HSE06+BSE gives cubic double perovskite Sr<sub>2</sub>AlTaO<sub>6</sub> an electron–hole binding energy of the lowest direct excitonic state of 0.734 eV and an index of refraction n at a wavelength of 589 nm accounting for electron-hole attraction of 2.122.
RS-DDH predicts that MgCd<sub>2</sub>S<sub>3</sub> (P-3m1, no. 164) has a calculated energy band gap of 2.0 eV.